harmonic transition-state theory on rev-vdW-DF2 predicts that CC(O)CHCO* → CHC(C)O* + CO* on Rh(211) (remark: this method missed its lab check on barriers) has a log10(kf/s⁻¹) at 200 °C of 9.1, a log10(kf/s⁻¹) at 300 °C of 10.0, a log10(kf/s⁻¹) at 400 °C of 10.6 and a log10 of the backward rate constant in site⁻¹ s⁻¹ at 300 °C and unit coverages of 1.1. r²SCAN + T-matrix and Boltzmann transport predicts that calcium substituting for aluminum in sapphire (aluminium oxide) (q = -1, defect density 1×10²⁰ cm⁻³, RTA at 300 K, without phonon-carrier scattering) (remark: this method missed its lab check on dopants that give free carriers; the defect's scattering is probably a little low) has an upper cutoff frequency for 50% of the cumulative phonon thermal conductivity of 4.2 THz and a phonon mean free path at 50% cumulative thermal conductivity of 55 nm.